crystal	space group	case	functional	remark	result
α-quartz GeO2	P3121	Hf on Ge's site next to Hf on Ge's site, charge +1, spin 1/2, about C1 symmetry	r²SCAN on HSE06 geometries	a lower, rearranged state exists	net spin magnetization summed over all Ge sites 0.00 electrons; net spin magnetization summed over all Hf sites -0.03 electrons; net spin magnetization summed over all O sites 1.03 electrons
monoclinic ZrO2	P21/c	Ge on Zr's site next to Ta on Zr's site, charge 0, spin 1/2, about C1 symmetry	r²SCAN on HSE06 geometries	this charge is never the stable one	net spin magnetization summed over all Ge sites 0.47 electrons; net spin magnetization summed over all O sites 0.46 electrons; net spin magnetization summed over all Ta sites 0.01 electrons; net spin magnetization summed over all Zr sites 0.05 electrons
germanium	-	Si_Ge-S_Ge associate, at the measured lattice, charge +1, spin 1/2, about Cs symmetry	DFT-HSE06	-	net spin magnetization summed over all Ge sites 0.88 electrons; net spin magnetization summed over all S sites 0.11 electrons; net spin magnetization summed over all Si sites 0.01 electrons